Calculated properties

cubic GaP, under 0.5 GPa by RPBE → effective mass of electrons 0.10 m_0; vs measured: GaP (F-43m): electron mass = 0.25 m_e (n-type, cyclotron mass, B along [100], pulsed-field cyclotron resonance)
TiTa2C3 [No. 164] by PET-OMat-S (machine-learned potential) → average volume per atom 11 Å^3/atom